r2SCAN with half a core hole gives the O atom (of those within 4 Å) whose 1s level changes most at an O vacancy (charge 0) in amorphous InGaZnO_x (In/Ga/Zn molar ratio 1/2/1) (remark: such values missed their lab check; a learned potential made the glass; some sites include a lasting rearrangement of the glass) an O K-edge XAS centroid (528–548 eV, 1 eV broadening, calibrated to the measured ZnO peak, averaged over 16 sites) of 538.89 eV, a spectral centre of mass of the O K-edge absorption (528 to 548 eV, 1 eV smearing, calibrated using the measured peak of ZnO, minimum among 16 sites) of 538.29 eV, a normalized first moment of the O K-edge XAS over 528–548 eV (1 eV broadening, energy axis aligned to the experimental ZnO peak, highest of 16 sites) of 539.32 eV, a 1σ width of the distribution of O K-edge spectral centroids over 16 absorbing sites of 0.31 eV, a spectral centroid Ec of the O K-edge absorption over 528–548 eV at 1 eV broadening, calibrated using the measured ZnO peak and averaged over the 4 sites with 2 Ga + 1 Zn coordination of 539.17 eV and a spectral center of mass of the oxygen K-edge XAS within 528–548 eV, after 1 eV broadening and alignment to the measured ZnO peak, mean over the 4 oxygen sites whose bonded neighbors are 1 indium, 1 gallium and 1 zinc of 538.87 eV. r2SCAN with a full core hole gives the O atom (of those within 4 Å) whose 1s level changes most at an O vacancy (charge +2) in amorphous InGaZnO4 (cooled at 270 K/ps) (remark: such values missed their lab check; a learned potential made the glass; some sites aren't minima in HSE06; some sites include a lasting rearrangement of the glass) an O K-edge XAS centroid (528–548 eV, 1 eV broadening, calibrated to the measured ZnO peak, averaged over 16 sites) of 538.57 eV, a spectral centre of mass of the O K-edge absorption (528 to 548 eV, 1 eV smearing, calibrated using the measured peak of ZnO, minimum among 16 sites) of 538.10 eV, a normalized first moment of the O K-edge XAS over 528–548 eV (1 eV broadening, energy axis aligned to the experimental ZnO peak, highest of 16 sites) of 538.87 eV, a 1σ width of the distribution of O K-edge spectral centroids over 16 absorbing sites of 0.23 eV, a spectral centroid Ec of the O K-edge absorption over 528–548 eV at 1 eV broadening, calibrated using the measured ZnO peak and averaged over the 3 sites with 1 In + 2 Ga coordination of 538.50 eV and a spectral center of mass of the oxygen K-edge XAS within 528–548 eV, after 1 eV broadening and alignment to the measured ZnO peak, mean over the 4 oxygen sites whose bonded neighbors are 1 indium, 1 gallium and 2 zinc of 538.49 eV. LAK with a full core hole on r2SCAN geometries predicts that the O atom (of those within 4 Å) whose 1s level changes most at an O vacancy (charge 0) in amorphous In-Ga oxide (In:Ga = 3:1) (remark: such values missed their lab check; a learned potential made the glass; some sites may ionize in a larger cell; some sites aren't minima in HSE06; some sites include a lasting rearrangement of the glass) has an O K-edge XAS centroid (528–548 eV, 1 eV broadening, calibrated to the measured ZnO peak, averaged over 14 sites) of 538.37 eV, a spectral centre of mass of the O K-edge absorption (528 to 548 eV, 1 eV smearing, calibrated using the measured peak of ZnO, minimum among 14 sites) of 537.62 eV, a normalized first moment of the O K-edge XAS over 528–548 eV (1 eV broadening, energy axis aligned to the experimental ZnO peak, highest of 14 sites) of 539.16 eV, a 1σ width of the distribution of O K-edge spectral centroids over 14 absorbing sites of 0.44 eV, a spectral centroid Ec of the O K-edge absorption over 528–548 eV at 1 eV broadening, calibrated using the measured ZnO peak and averaged over the 5 sites with 2 In + 1 Ga coordination of 538.51 eV and a normalized first moment of the O K-edge absorption spectrum over 528–548 eV (1 eV broadening, calibrated to the measured ZnO peak, 4-site average for O bound to 3 In) of 538.18 eV. LAK with a full core hole on r2SCAN geometries gives a random O atom in amorphous InGaZnO_x (In/Ga/Zn molar ratio 1/1/2) (defect-free) (remark: such values missed their lab check; a learned potential made the glass) a spectral centroid Ec of the O K-edge absorption over 528–548 eV at 1 eV broadening, calibrated using the measured ZnO peak and averaged over the 3 sites with 2 Ga + 1 Zn coordination of 538.73 eV, a spectral centroid Ec of the O K-edge absorption over 528–548 eV at 1 eV broadening, calibrated using the measured ZnO peak and averaged over the 4 sites with 1 Ga + 2 Zn coordination of 538.44 eV, a spectral center of mass of the oxygen K-edge XAS within 528–548 eV, after 1 eV broadening and alignment to the measured ZnO peak, mean over the 6 oxygen sites whose bonded neighbors are 1 indium, 1 gallium and 1 zinc of 538.47 eV and a spectral centroid Ec of the O K-edge absorption over 528–548 eV at 1 eV broadening, calibrated using the measured ZnO peak and averaged over the 5 sites with 1 In + 3 Zn coordination of 538.56 eV. LAK with a full core hole on r2SCAN geometries gives a hydroxyl's O at interstitial H (charge +1) in amorphous InGaZnO_x (In/Ga/Zn molar ratio 4/1/1) (remark: such values missed their lab check; a learned potential made the glass; some sites aren't minima in HSE06; some sites include a lasting rearrangement of the glass) a spectral centroid Ec of the O K-edge absorption over 528–548 eV at 1 eV broadening, calibrated using the measured ZnO peak and averaged over the 5 sites with 2 In + 1 Zn coordination of 539.37 eV, a normalized first moment of the O K-edge absorption spectrum over 528–548 eV (1 eV broadening, calibrated to the measured ZnO peak, 5-site average for O bound to 3 In) of 539.30 eV, an O K-edge XANES onset energy shift with respect to the same atom in the defect-free host, 16-site average of 2.02 eV, a shift in the O K-edge onset energy relative to the same atom in the defect-free structure, lowest value among 16 sites of 1.22 eV, a ΔE_onset (O K-edge XAS, same atom with defect minus without, max over 16 sites) of 2.44 eV and an O K-edge NEXAFS onset shift scatter (1σ, N = 16 sites) of 0.35 eV. r2SCAN with a full core hole predicts that the O atom (of those within 4 Å) whose 1s level changes most at an O vacancy (charge 0) in amorphous In2O3 (remark: such values missed their lab check; a learned potential made the glass; most sites may ionize in a larger cell; some sites aren't minima in HSE06; some sites include a lasting rearrangement of the glass) has an O K-edge XAS centroid (528–548 eV, 1 eV broadening, calibrated to the measured ZnO peak, averaged over 12 sites) of 538.13 eV, a spectral centre of mass of the O K-edge absorption (528 to 548 eV, 1 eV smearing, calibrated using the measured peak of ZnO, minimum among 12 sites) of 537.64 eV, a normalized first moment of the O K-edge XAS over 528–548 eV (1 eV broadening, energy axis aligned to the experimental ZnO peak, highest of 12 sites) of 538.59 eV, a 1σ width of the distribution of O K-edge spectral centroids over 12 absorbing sites of 0.27 eV, a normalized first moment of the O K-edge absorption spectrum over 528–548 eV (1 eV broadening, calibrated to the measured ZnO peak, 5-site average for O bound to 3 In) of 538.17 eV and a normalized first moment of the O K-edge absorption spectrum over 528–548 eV (1 eV broadening, calibrated to the measured ZnO peak, 7-site average for O bound to 4 In) of 538.11 eV. LAK with a full core hole on r2SCAN geometries gives a hydroxyl's O at interstitial H (charge +1) in amorphous InGaZnO_x (In/Ga/Zn molar ratio 3/1/2) (remark: such values missed their lab check; a learned potential made the glass; some sites include a lasting rearrangement of the glass) an O K-edge XAS centroid (528–548 eV, 1 eV broadening, calibrated to the measured ZnO peak, averaged over 16 sites) of 539.31 eV, a spectral centre of mass of the O K-edge absorption (528 to 548 eV, 1 eV smearing, calibrated using the measured peak of ZnO, minimum among 16 sites) of 538.56 eV, a normalized first moment of the O K-edge XAS over 528–548 eV (1 eV broadening, energy axis aligned to the experimental ZnO peak, highest of 16 sites) of 539.73 eV, a 1σ width of the distribution of O K-edge spectral centroids over 16 absorbing sites of 0.28 eV, a spectral centroid Ec of the O K-edge absorption over 528–548 eV at 1 eV broadening, calibrated using the measured ZnO peak and averaged over the 6 sites with 2 In + 1 Zn coordination of 539.35 eV and a normalized first moment of the O K-edge absorption spectrum over 528–548 eV (1 eV broadening, calibrated to the measured ZnO peak, 3-site average for O bound to 3 In) of 539.18 eV. LAK with a full core hole on r2SCAN geometries predicts that the O atom (of those within 4 Å) whose 1s level changes most at an O vacancy (charge +2) in Ga2O3 in the amorphous phase (remark: such values missed their lab check; a learned potential made the glass; some sites aren't minima in HSE06; some sites include a lasting rearrangement of the glass) has a normalized first moment of the O K-edge XAS over 528–548 eV (1 eV broadening, energy axis aligned to the experimental ZnO peak, highest of 16 sites) of 539.11 eV, a 1σ width of the distribution of O K-edge spectral centroids over 16 absorbing sites of 0.20 eV, an O K-edge XANES onset energy shift with respect to the same atom in the defect-free host, 16-site average of 0.04 eV, a shift in the O K-edge onset energy relative to the same atom in the defect-free structure, lowest value among 16 sites of -0.44 eV, a ΔE_onset (O K-edge XAS, same atom with defect minus without, max over 16 sites) of 0.62 eV and an O K-edge NEXAFS onset shift scatter (1σ, N = 16 sites) of 0.35 eV. LAK with a full core hole on r2SCAN geometries predicts that a random O atom in amorphous InGaZnO_x (In/Ga/Zn molar ratio 2/2/1) (defect-free) (remark: such values missed their lab check; a learned potential made the glass) has a spectral centroid Ec of the O K-edge absorption over 528–548 eV at 1 eV broadening, calibrated using the measured ZnO peak and averaged over the 7 sites with 2 In + 1 Ga coordination of 538.26 eV, a spectral centroid Ec of the O K-edge absorption over 528–548 eV at 1 eV broadening, calibrated using the measured ZnO peak and averaged over the 3 sites with 3 In + 1 Zn coordination of 538.49 eV, a spectral centroid Ec of the O K-edge absorption over 528–548 eV at 1 eV broadening, calibrated using the measured ZnO peak and averaged over the 4 sites with 1 In + 2 Ga coordination of 538.46 eV and a spectral center of mass of the oxygen K-edge XAS within 528–548 eV, after 1 eV broadening and alignment to the measured ZnO peak, mean over the 6 oxygen sites whose bonded neighbors are 1 indium, 1 gallium and 1 zinc of 538.41 eV. r2SCAN with half a core hole gives a hydroxyl's O at interstitial H (charge +1) in amorphous In-Ga-Zn oxide (In:Ga:Zn = 1:3:2) (remark: such values missed their lab check; a learned potential made the glass) a normalized first moment of the O K-edge XAS over 528–548 eV (1 eV broadening, energy axis aligned to the experimental ZnO peak, highest of 16 sites) of 540.62 eV, a 1σ width of the distribution of O K-edge spectral centroids over 16 absorbing sites of 0.26 eV, an O K-edge XANES onset energy shift with respect to the same atom in the defect-free host, 16-site average of 2.06 eV, a shift in the O K-edge onset energy relative to the same atom in the defect-free structure, lowest value among 16 sites of 1.62 eV, a ΔE_onset (O K-edge XAS, same atom with defect minus without, max over 16 sites) of 2.50 eV and an O K-edge NEXAFS onset shift scatter (1σ, N = 16 sites) of 0.29 eV. r2SCAN with a full core hole predicts that the O atom (of those within 4 Å) whose 1s level changes most at an O vacancy (charge 0) in amorphous InGaZnO_x (In/Ga/Zn molar ratio 4/2/3) (remark: such values missed their lab check; a learned potential made the glass; some sites may ionize in a larger cell; some sites include a lasting rearrangement of the glass) has a normalized first moment of the O K-edge XAS over 528–548 eV (1 eV broadening, energy axis aligned to the experimental ZnO peak, highest of 15 sites) of 538.97 eV, a 1σ width of the distribution of O K-edge spectral centroids over 15 absorbing sites of 0.24 eV, an O K-edge XANES onset energy shift with respect to the same atom in the defect-free host, 15-site average of -0.31 eV, a shift in the O K-edge onset energy relative to the same atom in the defect-free structure, lowest value among 15 sites of -0.93 eV, a ΔE_onset (O K-edge XAS, same atom with defect minus without, max over 15 sites) of 0.20 eV and an O K-edge NEXAFS onset shift scatter (1σ, N = 15 sites) of 0.26 eV. LAK with a full core hole on r2SCAN geometries gives a hydroxyl's O at interstitial H (charge +1) in amorphous ternary oxide containing indium and zinc in a mole ratio of 1 to 1 (remark: such values missed their lab check; a learned potential made the glass; some sites aren't minima in HSE06; most sites include a lasting rearrangement of the glass) a spectral centroid Ec of the O K-edge absorption over 528–548 eV at 1 eV broadening, calibrated using the measured ZnO peak and averaged over the 5 sites with 2 In + 1 Zn coordination of 539.35 eV, a normalized first moment of the O K-edge absorption spectrum over 528–548 eV (1 eV broadening, calibrated to the measured ZnO peak, 4-site average for O bound to 3 In) of 539.23 eV, a spectral centroid Ec of the O K-edge absorption over 528–548 eV at 1 eV broadening, calibrated using the measured ZnO peak and averaged over the 3 sites with 1 In + 2 Zn coordination of 539.32 eV, a normalized first moment of the O K-edge absorption spectrum over 528–548 eV (1 eV broadening, calibrated to the measured ZnO peak, 3-site average for O bound to 3 Zn) of 539.40 eV, an O K-edge XANES onset energy shift with respect to the same atom in the defect-free host, 15-site average of 1.84 eV and a shift in the O K-edge onset energy relative to the same atom in the defect-free structure, lowest value among 15 sites of 1.03 eV.